{"compound": "PbIn2SrCl6", "space_group": "R3", "method": "DFT-r2SCAN", "lowest optical phonon frequency at Γ (imaginary shown as negative) [1/cm]": 33.65}
{"compound": "Cd4Se3O", "space_group": "P-43m", "method": "vdW-DF-cx", "bulk modulus K [GPa]": 63}
{"compound": "InLiRbCsH6", "space_group": "P3m1", "method": "PBEsol+D3(BJ)+SOC", "calculated energy band gap [eV]": 1.41}
{"compound": "Ba2Rh", "space_group": "Fm-3m", "method": "DFT-r2SCAN", "V/N [Å³ per atom]": 35.2}
{"compound": "AlB2P2As", "space_group": "I-4m2", "method": "DFT-PBEsol", "V/N [Å³ per atom]": 15.0}
{"compound": "Mg5SeTe4", "space_group": "I-4m2", "system": "-3% biaxial strain in the (001) plane, other dimensions held", "method": "DFT-HSE06", "calculated direct gap Eg,dir [eV]": 3.205}
{"compound": "Ir3V", "space_group": "Pm-3m", "system": "P = 6 GPa", "method": "DFT-HSE06", "lowest optical phonon frequency at Γ (imaginary shown as negative) [1/cm]": 127.9}
{"compound": "Ga4AlAsP4", "space_group": "R3m", "method": "PET-OMAD-S (machine-learned potential)", "polycrystalline shear modulus in the Voigt-Reuss-Hill approximation [GPa]": 43.15, "VRH-averaged elastic modulus E [GPa]": 108.9, "elastic stiffness constant C11 [GPa]": 142.5, "elastic stiffness constant C12 [GPa]": 48.15, "elastic stiffness constant C13 [GPa]": 38.05, "elastic stiffness constant C33 [GPa]": 151.6}